First-principles data

r²SCAN+rVV10 run on orthorhombic GaLa₆Si₂ (Immm) finished: ρ_calc = 5.94 g/cm3, formation energy with respect to competing phases = 28 meV per atom, atomization energy per atom = 4.78 eV atom⁻¹, density of states at the Fermi level = 0.79 per eV per atom
r²SCAN+rVV10 run on cubic BSc₃Tl (Pm3̄m) finished: ρ_calc = 5.74 g/cm3, formation energy with respect to competing phases = 76 meV per atom, atomization energy per atom = 4.71 eV atom⁻¹, density of states at the Fermi level = 0.77 per eV per atom
DFT (r2SCAN) run on triclinic Al₂₄Ga₇N₃₂W (P1) finished: ρ_calc = 4.27 g/cm3, formation energy with respect to competing phases = 71 meV per atom, atomization energy per atom = 5.49 eV atom⁻¹
DFT (PBEsol) run on CTi₂Tl MAX phase finished: ρ_calc = 8.69 g/cm3, formation energy with respect to competing phases = -46 meV per atom, density of states at the Fermi level = 0.29 per eV per atom; vs lab value: density = 8.59 g/cm³ (X-ray diffraction)
DFT (r2SCAN) run on hexagonal AlNb₃ (P6₃/mmc) finished: ρ_calc = 7.21 g/cm3, formation energy with respect to competing phases = 171 meV per atom, atomization energy per atom = 5.80 eV atom⁻¹, density of states at the Fermi level = 1.30 per eV per atom; vs lab value: AlNb3 (A15, Pm-3n): density = 7.3 g/cm³
r²SCAN+rVV10 run on rhombohedral Pd₃Se₄ (R3̄m) finished: ρ_calc = 7.74 g/cm3, formation energy with respect to competing phases = 67 meV per atom, atomization energy per atom = 3.74 eV atom⁻¹, density of states at the Fermi level = 0.36 per eV per atom
DFT (r2SCAN) run on trigonal GeHf₃₆P₁₇Sn₁₈ (P3̄m1) finished: ρ_calc = 10.28 g/cm3, formation energy with respect to competing phases = 59 meV per atom, atomization energy per atom = 5.72 eV atom⁻¹, density of states at the Fermi level = 0.68 per eV per atom
DFT (r2SCAN) run on monoclinic GaGe₃Pd₄ (Pm) finished: ρ_calc = 9.27 g/cm3, formation energy with respect to competing phases = -1 meV per atom, atomization energy per atom = 4.34 eV atom⁻¹, density of states at the Fermi level = 0.23 per eV per atom
DFT (r2SCAN) run on Sc3SbSe2 (C2/c) finished: ρ_calc = 5.20 g/cm3, formation energy with respect to competing phases = 43 meV per atom, atomization energy per atom = 4.84 eV atom⁻¹, density of states at the Fermi level = 0.52 per eV per atom
r²SCAN+rVV10 run on tetragonal Cl₄FU (I4/m) finished: ρ_calc = 4.04 g/cm3, formation energy with respect to competing phases = 3 meV per atom, atomization energy per atom = 4.36 eV atom⁻¹
DFT (r2SCAN) run on hexagonal CsMo₃Se₃ (P6₃/m) finished: ρ_calc = 5.91 g/cm3, formation energy with respect to competing phases = -64 meV per atom, atomization energy per atom = 4.47 eV atom⁻¹; vs lab value: density = 6.15 g/cm³ (X-ray density)
r²SCAN+U+rVV10 run on InCrO3 (Pnma) finished: ρ_calc = 6.84 g/cm3, formation energy with respect to competing phases = 26 meV per atom
DFT (r2SCAN) run on orthorhombic O₃SeSr (Pnma) finished: ρ_calc = 4.65 g/cm3, formation energy with respect to competing phases = -129 meV per atom, atomization energy per atom = 4.62 eV atom⁻¹
DFT (r2SCAN) run on cubic GaNiSn (F4̄3m) finished: ρ_calc = 7.95 g/cm3, formation energy with respect to competing phases = 44 meV per atom, atomization energy per atom = 3.82 eV atom⁻¹, density of states at the Fermi level = 0.31 per eV per atom
r²SCAN+rVV10 run on rhombohedral LiLuS₂ (R3̄m) finished: ρ_calc = 5.32 g/cm3, formation energy with respect to competing phases = -84 meV per atom, atomization energy per atom = 5.19 eV atom⁻¹
r²SCAN+rVV10 run on Zr2SiAsSe2 (P-4m2) finished: ρ_calc = 6.47 g/cm3, formation energy with respect to competing phases = 38 meV per atom, atomization energy per atom = 5.43 eV atom⁻¹, density of states at the Fermi level = 0.32 per eV per atom